Calculated properties

| Compound | Symmetry | System | Method | Remark | Highest Γ-point phonon frequency [1/cm] |
|---|---|---|---|---|---|
| α-Co | P6₃/mmc | -1% [1-100] uniaxial strain | r²SCAN | doubtful: the result may have an error that comes from the set-up or the analysis; without LO-TO splitting | 131 |
| ScNbO4 | C2/m | - | HSE06 | without LO-TO splitting | 886 |